Calculated properties

Formula & Symmetry & Theory & Result \\
\hline
C$_{9}$H$_{7}$ClO$_{2}$ & P2$_{1}$/c & r2SCAN+rVV10 & electrons per atom (filled shells, Cl 3p) 5.1; band centre from the valence band top (filled shells, Cl 3p) -2.42 eV \\
TaMnP & P$\bar{6}$2m & DFT-r2SCAN & electrons per atom (filled shells, Ta 5d) 4.3; band centre from the Fermi level (filled shells, Ta 5d) -3.64 eV; electrons per atom (filled shells, Mn 3d) 5.9; band centre from the Fermi level (filled shells, Mn 3d) -2.67 eV; electrons per atom (filled shells, P 3p) 3.7; band centre from the Fermi level (filled shells, P 3p) -5.96 eV \\
U$_{2}$FeAl$_{20}$ & I$\bar{4}$2m & DFT-r2SCAN & electrons per atom (filled shells, U 6d) 3.4; band centre from the Fermi level (filled shells, U 6d) -3.04 eV; electrons per atom (filled shells, U 5f) 3.0; band centre from the Fermi level (filled shells, U 5f) -0.71 eV; electrons per atom (filled shells, Fe 3d) 7.3; band centre from the Fermi level (filled shells, Fe 3d) -2.25 eV \\
Ba$_{4}$GdTc$_{3}$O$_{12}$ & C2/m & DFT-r2SCAN & electrons per atom (filled shells, Ba 5p) 5.9; band centre from the Fermi level (filled shells, Ba 5p) -12.41 eV; electrons per atom (filled shells, Gd 5d) 1.3; band centre from the Fermi level (filled shells, Gd 5d) -4.02 eV; electrons per atom (filled shells, Gd 4f) 7.1; band centre from the Fermi level (filled shells, Gd 4f) -3.22 eV \\